1. delafossite YCuO2 (space group R-3m): DSH theoretical E_g^dir 5.019 eV
2. tetragonal Fe5SiAs (space group P4/mmm): MACE-MPA-0 (machine-learned potential) (remark: doubtful: it relaxed to a cell whose proportions differ from the given one's by over 8%) elastic modulus C44 74.63 GPa, Poisson's ratio (Hill) 0.330, longitudinal acoustic velocity (polycrystalline average) 5.425 km/s, transverse wave speed c_T in a polycrystalline solid 2.736 km/s, Debye temperature (elastic) 396.3 K
3. hexagonal Rh (space group P63/mmc), biaxially strained by +2% in the (0001) plane: HSE06 mean density of states in a window of roughly ±0.2 eV centred on E_F 1.148 states/eV per atom, average Fermi velocity 4.487 10⁵ m/s
4. ZrCuGaAl (space group Pmmm): HSE12s frequency of the lowest Γ-point optical mode (negative values denote imaginary frequencies) 98.90 cm⁻¹
5. trigonal Nb3VSi2C2 (space group P3m1), lattice fixed to that of Nb3VGa2C2: MS-B86bl mean density of states in a window of roughly ±0.2 eV centred on E_F 0.561 states/eV per atom
6. orthorhombic MoPt5 (space group Cmmm): HSE06 theoretical E_gap 0.00 eV
7. trigonal Nb3MoAl2C2 (space group P3m1): r2SCAN intrinsic resistivity at 300 K 19.8 uOhm cm
8. orthorhombic SrAg2SiTe4 (space group I222): r2SCAN ΔH_f -0.57 eV atom⁻¹
9. trigonal CsGeSbBr6 (space group P312): r²SCAN0 theoretical E_g^dir 4.420 eV
10. rhombohedral Hg2Ga2Se3Te (space group R3m): LDA theoretical E_gap 0.00 eV
11. monoclinic MgHfF6 (space group C2/m): PBEsol Debye temperature (elastic) 392.3 K
12. orthorhombic Ge7C (space group Amm2), biaxially strained by -0.8% in the (001) plane: PBEsol volume per atom 19.7 Å3/atom
13. orthorhombic Pb3CdSn2Te6 (space group Amm2): r2SCAN (remark: without LO-TO splitting) ω_max(Γ) 115 cm⁻¹
14. KAu2PSe4 (space group I222): HSE06 ΔH_f -0.43 eV atom⁻¹
15. tetragonal SrMgZn5 (space group I-4m2): r2SCAN intrinsic resistivity at 300 K 20.7 uOhm cm
16. tetragonal Pt2AuCu (space group P4/mmm): r2SCAN a 2.786 Å, c-axis lattice parameter 7.677 Å, ρ_calc 18.13 g/cm³, nearest-neighbor distance averaged over all atoms 2.662 Å
17. monoclinic GaAlS3 (space group Cc): PBEsol directionally averaged hole effective mass (harmonic mean) 1.226 m_0, Hill-averaged shear modulus G_H 23.92 GPa, Young's modulus (Voigt–Reuss–Hill average) 58.07 GPa, Poisson's ratio (Hill) 0.214, longitudinal acoustic velocity (polycrystalline average) 4.679 km/s
18. tetragonal RhNi2Co3 (space group P4/mmm): HSE06 (remark: doubtful: it relaxed to a cell whose proportions differ from the given one's by over 8%; without LO-TO splitting) ω_max(Γ) 271 cm⁻¹
19. tetragonal TaWMo3 (space group I4mm): AM05 volume per atom 15.7 Å3/atom
20. cubic GaTaO4 (space group F-43m): PBEsol bulk modulus 94 GPa
21. monoclinic CuBi2F8 (space group C2/m): SevenNet-l3i5 (machine-learned potential) ΔH_f -2.21 eV atom⁻¹
22. tetragonal CuAuSn2Sb2 (space group P-4m2): r2SCAN ρ_calc 8.333 g/cm³, nearest-neighbor distance averaged over all atoms 2.853 Å, mean interatomic distance between gold and its 8 nearest neighbouring atoms 2.929 Å, mean interatomic distance between copper and its 8 nearest neighbouring atoms 2.841 Å
23. orthorhombic Ba2Mg2SiGe (space group Pmc21): HSE06 ΔH_f -0.48 eV atom⁻¹
24. tetragonal GaAl6P7 (space group I-4m2): PBEsol ΔH_f -0.55 eV atom⁻¹
25. trigonal Pt3SSe2Te3 (space group P3m1): LDA (remark: doubtful: it includes the strain energy of another functional's geometry) ΔH_f -0.33 eV atom⁻¹
26. trigonal V2STe3 (space group P-3m1): r2SCAN (remark: doubtful: it includes the strain energy of another functional's geometry) ΔH_f -0.54 eV atom⁻¹
27. Sr2PbO4 (space group P21/m): MACE-MPA-0 (machine-learned potential) frequency of the lowest Γ-point optical mode (negative values denote imaginary frequencies) -78.61 cm⁻¹
28. tetragonal CuIn2PSe2 (space group I-4m2): r2SCAN (remark: without LO-TO splitting) ω_max(Γ) 315 cm⁻¹
29. In6N2P3As (space group P3m1): PBEsol Hill-averaged shear modulus G_H 29.00 GPa, Young's modulus (Voigt–Reuss–Hill average) 76.98 GPa, elastic modulus C11 110.0 GPa, elastic modulus C12 56.03 GPa, elastic modulus C13 48.62 GPa, elastic modulus C33 145.3 GPa
30. trigonal Mg2MnHgTe4 (space group P3m1), lattice fixed to that of Mg2CdHgTe4: HSE06 nearest-neighbor distance averaged over all atoms 2.814 Å, average Mn-site bond length (4 nearest neighbors) 2.798 Å
31. orthorhombic Sc2HfO5 (space group Cmcm): r2SCAN ΔH_f -3.83 eV atom⁻¹
32. trigonal ScHfSbO6 (space group P312): HSE06+BSE real part of the complex refractive index at 589 nm with excitonic effects 2.170